DFT results

We ran HSE06 (on a learned potential's structures, which DFT didn't relax again where its forces were small, with any size correction from that potential's own relaxations, and in HSE06's lattice) on the strontium vanadium oxide SrV2O5 (space group Pmmn) (remark: here with no correction for the supercell's size) and found that its HSE06 migration barrier of interstitial H along the lowest-energy path is 0.307 eV.
We ran a search for hops corrected in HSE06 (with a learned potential, which alone relaxed some or all structures) on the barium tantalum oxide Ba2TaO5 (space group Pnma) and found that its HSE06 migration barrier of interstitial H along the lowest-energy path is 0.429 eV.